Task: estimate the PBE0-D3(BJ) result for the gas-phase reaction WFCl5 → WFCl4 + Cl.
Answer: d_reactant(W-Cl), leaving ligand 2.280 angstrom, overall Wiberg-Mayer bond order between the leaving ligand and the rest of the complex 0.94, relaxed force constant of the breaking bond 235 N/m, Bader charge of the leaving ligand in the reactant -0.43 e and De to unrelaxed fragments 327 kJ mol⁻¹

Q: What does PBE0-D3(BJ) give for the gas-phase reaction WF3Cl3 → WF3Cl2 + Cl?
A: The d_reactant(W-Cl), leaving ligand is 2.273 angstrom, the overall Wiberg-Mayer bond order between the leaving ligand and the rest of the complex is 0.94, the relaxed force constant of the breaking bond is 255 N/m, the Bader charge of the leaving ligand in the reactant is -0.43 e and the De to unrelaxed fragments is 357 kJ mol⁻¹.